Calculated properties

compound & space group & system & functional & remark & result \\
\hline
SrCaAu2Ga2 & P-3m1 & -3% uniaxial strain along [0001] & HSE06 hybrid DFT & doubtful: the k-mesh, or the interpolation on it, may be too coarse & electronic DOS in a window of about ±0.2 eV centered on the Fermi energy 0.380 states/eV per atom \\
Li2MgZnN2 & R3m & - & PET-OMat-S (machine-learned potential) & - & atomic volume 10 Å3/atom \\
BePbHgSe3 & No. 8 & - & TM & doubtful & me* 0.34 m₀ \\
Pt2Zn4GaSi & No. 189 & - & TM & doubtful: it includes the strain energy of another functional's geometry & E_f -0.4 eV atom⁻¹ \\
BaMoV2O8 & No. 164 & - & r2SCAN+SOC & - & largest local spin magnetic moment μ_spin 1.374 μB; maximum on-site orbital magnetic moment (absolute value) 0.072 μB \\
Hg3Zn5S6Se2 & No. 156 & - & MACE-MPA-0 (machine-learned potential) & - & E_f -0.5 eV atom⁻¹ \\
CuPTe3 & No. 36 & lattice parameters set to CuAsTe3 values & r2SCAN meta-GGA & - & electronic DOS in a window of about ±0.2 eV centered on the Fermi energy 0.252 states/eV per atom \\
PdFe2Te4 & No. 12 & - & PET-OMat-S (machine-learned potential) & - & Voigt–Reuss–Hill shear modulus 19.95 GPa; Hill Young's modulus EH 53.08 GPa; Poisson's ratio (Voigt–Reuss–Hill average) 0.331; longitudinal wave velocity of the polycrystalline aggregate 3.166 km/s; isotropic aggregate VS 1.592 km/s; Debye temperature ΘD from the average sound velocity 189.8 K \\
NiCuAl & Imma & - & DFT (PBEsol) & - & electronic DOS in a window of about ±0.2 eV centered on the Fermi energy 0.500 states/eV per atom \\
CsCl-type RhIn & - & biaxially strained by +1% in the (110) plane & DFT-LDA & - & electronic DOS in a window of about ±0.2 eV centered on the Fermi energy 0.623 states/eV per atom; mean magnitude of the group velocity on the Fermi surface 3.709 10⁵ m/s \\
LuGaB2O6 & No. 148 & biaxially strained by +3% in the (0001) plane & MVS & - & calculated electronic band gap 5.7 eV \\
PdPtSi2 & No. 99 & -1% [100] uniaxial strain & DFT-LDA & - & electronic DOS in a window of about ±0.2 eV centered on the Fermi energy 0.207 states/eV per atom; mean magnitude of the group velocity on the Fermi surface 7.089 10⁵ m/s \\
stillwellite-type lead borophosphate & - & biaxially strained by -1.2% in the (10-10) plane & HSE06 hybrid DFT & - & calculated min. direct gap 6.227 eV; median energy of optical transitions 11.64 eV \\
HfTiN & P4/nmm & on the lattice of HfCrN & r2SCAN meta-GGA & - & ⟨dNN⟩ 2.079 Å; average distance from the Ti site to its first coordination shell 2.044 Å \\
Ta2Se5 & Pmmn & -1% biaxial strain in the (001) plane & r2SCAN+D3(BJ) & - & harmonic average of the effective mass of holes over crystal directions 0.693 m₀; E_strain 1.386 meV per atom; direction-averaged in-plane stress σip (positive for tension) -0.691 GPa \\
Fe2Ru9Ag & P4/mmm & - & PET-OMat-S (machine-learned potential) & without LO-TO splitting & top zone-centre optical mode 239 cm⁻¹ \\